We ran HSE06 on ordered In0.5Ga0.5S in Pmn21, no. 31 and found that its calculated minimum direct energy gap is 2.837 eV.

We ran HSE06 on Mg2Zn3Se4Te in R3m, no. 160 (-3.6% strain applied along the [1-100] axis) and found that its calculated minimum direct energy gap is 1.319 eV, its energy relative to the unstrained structure is 6.475 meV/atom and its uniaxial stress (+ tensile, − compressive) is -2.181 GPa.

We ran GW (G0W0@r²SCAN) on In2Al5Sb7 in R3m (on the lattice of In2Ga5Sb7) and found that its calculated minimum direct energy gap is 1.397 eV.

When ordered Sn0.375Si0.625 in R3m, no. 160 is calculated with HISS+SOC, the calculated minimum direct energy gap is 0.668 eV.

When BiSb3S6 in Cm, no. 8 is calculated with HISS, the calculated minimum direct energy gap is 1.306 eV.

When Pb6CdSTe6 in R3m, no. 160 (+1.5% (0001) biaxial strain, out-of-plane dimension fixed) is calculated with LDA, the calculated minimum direct energy gap is 0.581 eV.

When MgZn2S3 in P3m1, no. 156 (under biaxial strain of -0.5% in the (0001) plane) is calculated with WC, the calculated minimum direct energy gap is 2.201 eV.

We ran HSEsol on B4P3Sb in Amm2, no. 38 (+0.75% strain applied along the [001] axis) and found that its calculated minimum direct energy gap is 1.203 eV.